Simulation summary

Q: What does r²SCAN give for P migration by the interstitial mechanism in IrSi (Pnma) (at rest P takes a site of Si and pushes that atom out, at the highest saddle for diffusion in three dimensions, P next to 4 Si and 6 Ir, host Si displaced off the lattice sites)?
A: The ħω_min of the three P normal modes (frozen host) is 39 meV, the second-lowest of the three local vibrational mode energies of P (host atoms fixed) is 46 meV and the highest P vibrational frequency ħω in the rigid-lattice approximation is 54 meV.

Q: What does r²SCAN give for migration of the P interstitial in purple gold (Fm-3m, #225) (P on an Au site with the Au atom pushed out at rest, highest saddle for 3D diffusion, P coordinated by 3 Al and 3 Au, host Al displaced from lattice sites)?
A: The ħω of P (softer of two modes perpendicular to the path, fixed host) is 27 meV and the higher vibrational energy ħω of P perpendicular to the migration path (host atoms fixed) is 45 meV.

Task: estimate the r²SCAN result for P migration by the interstitial mechanism in TiC (Fm-3m) (at rest P takes a site of C and pushes that atom out, at the highest saddle for diffusion in three dimensions, P next to 2 C and 1 Ti, host Ti displaced off the lattice sites).
Answer: ħω of P (softer of two modes perpendicular to the path, fixed host) 78 meV and higher vibrational energy ħω of P perpendicular to the migration path (host atoms fixed) 82 meV

Task: estimate the r²SCAN result for P in an interstitial position (P_{i}) in rhodium aluminide (Pm-3m, #221) (energetically preferred site, P with 2 Al and 4 Rh neighbors).
Answer: ħω_min of the three P normal modes (frozen host) 43 meV, second-lowest of the three local vibrational mode energies of P (host atoms fixed) 58 meV and highest P vibrational frequency ħω in the rigid-lattice approximation 62 meV